First-principles data

Q: What does PBEsol give for CoPtAl₂ in P2/m?
A: The E_f is -0.77 eV atom⁻¹.

Q: What does vdW-DF give for Ag₂PdAl in F4̄3m?
A: The E_f is -0.25 eV atom⁻¹.

Q: What does PW91 give for Ge3SiO8 in C2/m (remark: doubtful: it includes the strain energy of another functional's geometry)?
A: The E_f is -1.86 eV atom⁻¹.

Q: What does MS2 give for ZrWN₂ in P3̄m1 (remark: doubtful: it includes the strain energy of another functional's geometry)?
A: The E_f is -0.82 eV atom⁻¹.

Q: What does PBEsol give for barium aluminum tantalate in P4/mmm?
A: The E_f is -3.06 eV atom⁻¹.

Q: What does PBE give for YSc₂In₂N₅ in P1 (remark: doubtful: it includes the strain energy of another functional's geometry)?
A: The E_f is -1.17 eV atom⁻¹.

Q: What does SevenNet-0 (machine-learned potential) give for NiPdSi2 in P21/m?
A: The E_f is -0.53 eV atom⁻¹.

When AgBr (Fm-3m) is measured, the formation enthalpy is -99.2 kJ/mol (298 K).
Q: What does r²SCAN give for rock-salt silver bromide in Fm3̄m?
A: The E_f is -0.54 eV atom⁻¹.